Li4Y3US8 in R-3m was studied in DFT (r2SCAN), where its Fermi-level density of states g(EF) in the presence of SOC equals 0.07 per eV per atom.